First-principles data

- amorphous Ga-Zn-O with Ga:Zn = 1:2, O atom (bonded to 1 Ga and 3 Zn; 3.34 Å from the defect) at an O vacancy holding one H (charge -1; as H on metal; the missing O was bonded to 3 Ga; nearest metals Ga at 1.5 Å, Ga at 1.9 Å, Ga at 2.0 Å, Zn at 2.5 Å and Zn at 3.4 Å): r2SCAN meta-GGA (remark: such values missed their lab check; a learned potential made the glass; it may ionize in a larger cell; metals trap two of the electrons, and in HSE06 such forms are almost never as stable as charge +1) quadrupole coupling C_Q of ¹⁷O 3.10 MHz, field-gradient asymmetry η 0.83
- amorphous Ga-Zn-O with Ga:Zn = 5:1, O atom (bonded to 3 Ga at 1.85 to 1.95 Å) (the higher in coupling of 2 such), defect-free, quenched sample 8: LAK on r2SCAN geometries (remark: such values missed their lab check; a learned potential made the glass) quadrupole coupling C_Q of ¹⁷O 5.14 MHz
- amorphous In-Ga-Zn oxide (In:Ga:Zn = 2:3:1), O atom (of a hydroxyl; neighbours In at 2.22 Å (which has 6 O), In at 2.23 Å (6 O), In at 2.27 Å (6 O); H at 0.989 Å; 0.99 Å from the defect) at interstitial H (charge -1; as a hydroxyl; nearest metals In at 2.6 Å, In at 2.7 Å, In at 2.7 Å, In at 2.8 Å and In at 2.9 Å): HSE06 on r2SCAN geometries (remark: such values missed their lab check; a learned potential made the glass; it may ionize in a larger cell; metals trap two of the electrons, and in HSE06 such forms are almost never as stable as charge +1; includes a lasting rearrangement of the glass) quadrupole coupling C_Q of ¹⁷O -5.00 MHz, field-gradient asymmetry η 0.45
- amorphous In-Zn-O with In:Zn = 2:1, O atom (bonded to 3 In and 1 Zn; 2.38 Å from the defect) at an O vacancy holding one H (charge -1; as H on metal; the missing O was bonded to 4 In; nearest metals In at 2.0 Å, In at 2.2 Å, In at 2.3 Å, In at 2.6 Å and Zn at 3.5 Å): HSE06 on r2SCAN geometries (remark: such values missed their lab check; a learned potential made the glass; it may ionize in a larger cell; metals trap two of the electrons, and in HSE06 such forms are almost never as stable as charge +1) quadrupole coupling C_Q of ¹⁷O 5.13 MHz
- amorphous In-Ga oxide (In:Ga = 1:1), O atom (bonded to 2 In and 1 Ga; 2.58 Å from the defect) at an O vacancy holding one H (charge -1; as H on metal; the missing O was bonded to 2 In and 1 Ga; nearest metals Ga at 1.5 Å, In at 1.8 Å, In at 2.3 Å, Ga at 3.0 Å and Ga at 3.3 Å): LAK on r2SCAN geometries (remark: such values missed their lab check; a learned potential made the glass; it may ionize in a larger cell; metals trap two of the electrons, and in HSE06 such forms are almost never as stable as charge +1; the sign means little, as η is near 1) quadrupole coupling C_Q of ¹⁷O -5.82 MHz
- amorphous In-Ga-O with In:Ga = 2:1, O atom (bonded to 2 In and 1 Ga; 2.70 Å from the defect) at an O vacancy holding two H (charge 0; as two H on metals; the missing O was bonded to 2 In and 2 Ga; nearest metals Ga at 2.0 Å, Ga at 2.0 Å, In at 2.6 Å, In at 2.6 Å and Ga at 3.5 Å): LAK on r2SCAN geometries (remark: such values missed their lab check; a learned potential made the glass) quadrupole coupling C_Q of ¹⁷O 4.25 MHz
- amorphous Ga-Zn-O with Ga:Zn = 1:5, O atom (bonded to 1 Ga and 3 Zn at 1.89 to 2.08 Å), defect-free, quenched sample 6: r2SCAN with semicore states (remark: such values missed their lab check; a learned potential made the glass) quadrupole coupling C_Q of ¹⁷O 2.05 MHz
- amorphous In-Ga oxide (In:Ga = 1:2), O atom (bonded to 1 In and 2 Ga; 3.83 Å from the defect) at interstitial H (charge -1; as H on metal; nearest metals Ga at 1.8 Å, In at 2.0 Å, In at 2.7 Å, Ga at 3.2 Å and In at 3.4 Å): r2SCAN meta-GGA (remark: such values missed their lab check; a learned potential made the glass; usually not the lowest form at this charge; the sign means little, as η is near 1) quadrupole coupling C_Q of ¹⁷O 4.77 MHz, field-gradient asymmetry η 0.90
- a-InGaZnO (In:Ga:Zn = 2:1:2), O atom (bonded to 1 In and 3 Zn; 3.45 Å from the defect) at interstitial H (charge -1; as a hydroxyl; nearest metals Zn at 2.5 Å, In at 2.8 Å, In at 3.0 Å, In at 3.1 Å and Zn at 3.2 Å): HSE06 on r2SCAN geometries (remark: such values missed their lab check; a learned potential made the glass; metals trap two of the electrons, and in HSE06 such forms are almost never as stable as charge +1) quadrupole coupling C_Q of ¹⁷O 3.24 MHz
- amorphous In-Ga-O with In:Ga = 1:5, O atom (bonded to 3 Ga; 3.28 Å from the defect) at interstitial H (charge +1; as a hydroxyl; nearest metals Ga at 2.5 Å, Ga at 2.6 Å, In at 2.7 Å, Ga at 3.2 Å and Ga at 3.4 Å): LAK on r2SCAN geometries (remark: such values missed their lab check; a learned potential made the glass; includes a lasting rearrangement of the glass) quadrupole coupling C_Q of ¹⁷O 5.78 MHz
- a-InGaZnO (In:Ga:Zn = 5:1:6), O atom (bonded to 1 In, 1 Ga and 2 Zn; to 1 In and 3 Zn without the defect; 2.80 Å from the defect) at interstitial H (charge -1; as a hydroxyl; nearest metals Zn at 2.4 Å, Zn at 2.4 Å, Zn at 2.4 Å, Ga at 2.6 Å and In at 2.7 Å): HSE06 on r2SCAN geometries (remark: such values missed their lab check; a learned potential made the glass; it may ionize in a larger cell; metals trap two of the electrons, and in HSE06 such forms are almost never as stable as charge +1; includes a lasting rearrangement of the glass) quadrupole coupling C_Q of ¹⁷O 2.71 MHz
- a-InGaZnO (In:Ga:Zn = 3:2:1), O atom (neighbours Ga at 1.91 Å (which has 5 O), Zn at 1.97 Å (4 O), Ga at 1.98 Å (4 O), In at 2.23 Å (6 O); 2.34 Å from the defect) at an O vacancy (charge 0; the missing O was bonded to 1 In, 2 Ga and 1 Zn; nearest metals In at 1.6 Å, Ga at 1.6 Å, Ga at 2.7 Å, Zn at 3.1 Å and Ga at 3.2 Å): r2SCAN meta-GGA (remark: such values missed their lab check; a learned potential made the glass; the structure isn't a minimum in HSE06; the sign means little, as η is near 1) quadrupole coupling C_Q of ¹⁷O -2.14 MHz, field-gradient asymmetry η 0.90